Computed values

When SiBr3I* → SiBr3* + I* on the Si-terminated tetragonal MoSi2(112) surface is calculated with r²SCAN+rVV10//rev-vdW-DF2 (remark: the same calculation in rev-vdW-DF2 missed its lab check), the transition-state level on the energy profile, with the gas-phase reactant as zero is -0.33 eV. When the reaction NH3* → NH2* + H* on Mo(110) precovered with 1.1 C6H6 per nm² (1.75 nm² cell) is calculated with optB88-vdW//rev-vdW-DF2 (remark: the same calculation in rev-vdW-DF2 missed its lab check on clean surfaces' barriers; any barrier to entering the layer is left out), the transition-state level on the energy profile, with the gas-phase reactant as zero is -0.20 eV. We ran optB88-vdW//rev-vdW-DF2 on the loss of one Cl atom from adsorbed RhCl(CO)2 to the Rh(111) surface, leaving Rh(CO)2* and Cl*, at a CO precoverage of 7.9 per nm² (slab area 1.01 × 10⁻¹⁴ cm² per cell) (remark: the same calculation in rev-vdW-DF2 missed its lab check on clean surfaces' barriers; the barrier may be too high, as the path starts above the reactants' lowest state; the layer rearranges into a higher form than its reference, and a lower one may exist; any barrier to entering the layer is left out) and found that its transition-state level on the energy profile, with the gas-phase reactant as zero is -1.99 eV. When the reaction SiI3CH3* → CH3* + SiI3* on Si-terminated C54-TiSi2(111) is calculated with RPBE//rev-vdW-DF2 (remark: only an estimate, as no saddle converged), the transition-state level on the energy profile, with the gas-phase reactant as zero is 1.82 eV. We ran rev-vdW-DF2 on the reaction SiCl3OC(CH3)(CHC(CH3)(O))* → SiCl2OC(CH3)(CHC(CH3)(O))* + Cl* on Co/Si-terminated CoSi(100) (remark: this method missed its lab check) and found that its transition-state level on the energy profile, with the gas-phase reactant as zero is -1.50 eV. We ran RPBE//rev-vdW-DF2 on the surface reaction SiH3OC(CH3)(CHC(CH3)(O))_ads → acac_ads + SiH3_ads on Ir(111) (acac: acetylacetonate) (remark: the path may rise further; the barrier may be far too high, as the path may not begin at the reactant's lowest pose; it probably has a faster way to split; only an estimate, as no saddle converged; further bonds break past the saddle; the top lies below the separated reactants or products) and found that its transition-state level on the energy profile, with the gas-phase reactant as zero is 0.11 eV. When the reaction Al(iPr-amd)Cl2* → Al(iPr-amd)Cl* + Cl* on Al/Ni-terminated NiAl(110) (iPr-amd: N,N'-diisopropylacetamidinate) is calculated with RPBE//rev-vdW-DF2, the transition-state level on the energy profile, with the gas-phase reactant as zero is 0.92 eV. When the reaction Ni(iPr-dad)2* → Ni(iPr-dad)* + iPr-dad* on Ni/Si-terminated NiSi(111) (iPr-dad: 1,4-diisopropyl-1,4-diazabutadiene) is calculated with RPBE//rev-vdW-DF2 (remark: the path may rise further; only an estimate, as no saddle converged), the transition-state level on the energy profile, with the gas-phase reactant as zero is 1.22 eV.